Calculated properties

CaTiSb2 (space group No. 166), Zr substitutional on Ti, 1 in 7 | HSE06 | ΔE_sub: -0.65 eV